First-principles data

Mn3Fe [Cmmm, orthorhombic] | r2SCAN meta-GGA | Mn 3d PDOS at EF (states/eV/Mn atom): 0.45 | Fe 3d PDOS at EF (states/eV/Fe atom): 0.73
NbW5Mo2 [I4/mmm, tetragonal] | r2SCAN meta-GGA | Nb 4d PDOS at EF (states/eV/Nb atom): 0.31 | W 5d PDOS at EF (states/eV/W atom): 0.34 | Mo 4d PDOS at EF (states/eV/Mo atom): 0.37
TaWAl6 [P4/mmm] | r2SCAN meta-GGA | Ta 5d PDOS at EF (states/eV/Ta atom): 0.45 | W 5d PDOS at EF (states/eV/W atom): 1.25 | Al 3p PDOS at EF (states/eV/Al atom): 0.13
Ta6VOs [I4/mmm, tetragonal] | r2SCAN meta-GGA | Ta 5d PDOS at EF (states/eV/Ta atom): 0.62 | V 3d PDOS at EF (states/eV/V atom): 1.11 | Os 5d PDOS at EF (states/eV/Os atom): 0.22